According to hybrid DFT (HSE06), CdZn4S4Se (Imm2) has a computed VBM–CBM gap of 2.66 eV. According to DFT-PBEsol, the yttrium manganese ruthenium germanide YMnRuGe2 (F222) has a magnetic moment of 0.54 μB per atom. At the DFT-PBEsol level, Cs3Rb2CuSb2 (R-3m) shows an average volume per atom of 40.3 Å³/atom. According to DFT (r2SCAN), SrMg2P2O8 (P-3) has a unit cell dimension a of 5.234 angstrom, a c lattice constant of 7.845 angstrom, a density of 2.910 g cm⁻³ and a mean distance to the closest neighbouring atom of 1.667 angstrom. According to AM05, HfZrMn4 (F-43m) has a magnetic moment of 0.45 μB per atom. At the DFT (LDA) level, the thallium strontium bromide TlSrBr3 (R3c) shows an electron band mass of 1.44 m_0. At the DFT (r2SCAN) level, YAuZnAl2 (I4mm) shows a lowest optical phonon frequency at Γ (imaginary shown as negative) of 88.12 cm⁻¹. At the DFT (r2SCAN) level, the Pd-Zn compound PdZn2 (Fm-3m) shows a lowest optical phonon frequency at Γ (imaginary shown as negative) of 151.1 cm⁻¹.